Computed values

TPSSh predicts that Pb6S2TeSe3 (No. 5) has a calculated band gap of 0.85 eV.

MACE-MPA-0 (machine-learned potential) gives La3Pt4Ge2 (No. 12) a formation energy of -1.09 eV per atom.

MGGAC predicts that a (100) film of NiAu5 (about 13 Å thick ({100} on the underlying tetragonal axes), with Ag for the outermost Au) has a work function of 4.33 eV.

BEEF-vdW gives a neutral Si monovacancy (VSi) (next to 3 Rh, 1 Si and 5 Y) in Y3RhSi3 (No. 2) (28-atom supercell, elemental reference states) (remark: doubtful: it includes the strain energy of another functional's geometry) a formation energy of 2.50 eV.